At the r2SCAN+rVV10 level, the reaction Si-N-H* + WF6 → Si-N-WF5* + HF (next cycle's ligand exchange; following N-H* + SiCl4 → N-SiCl3* + HCl and then N-SiCl3* + NH3 → N-SiCl2(NH2)* + HCl and then N-SiCl2(NH2)* + NH3 → N-SiCl(NH2)2* + HCl and then N-SiCl(NH2)2* + NH3 → N-Si(NH2)3* + HCl; the grafted Si is bonded to one NH of the surface) on NH2/NH-terminated β-Si3N4(0001) (6.0 and 6.0 nm⁻², respectively) (calculated in a cell of 1.50 square nanometers) shows a vacuum-aligned highest occupied eigenvalue of the slab in the final state without any gas-phase product of -5.15 eV, a lowest unoccupied orbital energy of the slab on the vacuum scale after the step, once any gaseous product has left of -3.72 eV and a reaction-induced change in the cell's outward surface dipole, with any gaseous byproduct removed, relative to the surface before the step of -0.68 e Å.
At the r2SCAN+rVV10 level, the reaction PH2C(CH3)3(g) → PHC(CH3)3* + H* (dissociative adsorption; PHC(CH3)3 goes to the In atom and H to the P atom) at two top atoms that face each other across a trough (bare In and bare P) on clean InP(110) (1.47 nm² cell) (remark: its k-points omit Γ, so the gap may be too wide) shows a top of the slab's occupied states referenced to vacuum before the step of -5.61 eV and a slab LUMO energy relative to vacuum before the reaction step of -3.66 eV.
According to r2SCAN+rVV10, the etch step (*Ge)(*Si)(*SiCl)GeCl + Cl2(g) → (*Ge)(*Si)GeCl2 + *SiCl2 (Cl2 breaking the Ge-Si dimer bond) on (2×1) Si0.5Ge0.5(100) with one chlorine atom chemisorbed on each atom of the surface dimers (initial d(Ge–Cl) = 2.16 Å, d(Ge–Si) = 2.41 and 2.47 Å, d(Ge–Ge) = 2.44 Å at the reacting Ge, cleaved bond 2.47 Å, cell area 1.22 nm²) (remark: its k-points omit Γ, so the gap may be too wide; one random arrangement of the alloy) has a highest occupied orbital energy of the initial slab on the absolute vacuum scale of -6.30 eV and a lowest unoccupied level of the slab relative to the vacuum level before reaction of -4.82 eV.
According to r2SCAN+rVV10, the etch step (*Ge)2(*GeH)Ge(OH) + H2O(g) + NH3(g) → (*Ge)2Ge(OH)2 + *GeH2 + NH3(g) (H2O breaking the Ge-Ge dimer bond, with NH3 as the proton's relay) on H/Ge(100)-(2×1) with H-Ge-Ge-H dimers (computational cell spanning 1.28 nm² in the surface plane) (remark: its k-points omit Γ, so the gap may be too wide; other bonds change too) has a vacuum-aligned highest occupied level of the product slab, free of gaseous products of -4.79 eV and a lowest unoccupied orbital energy ε_LUMO of the slab relative to E_vac (post-step, any volatile product removed) of -3.33 eV.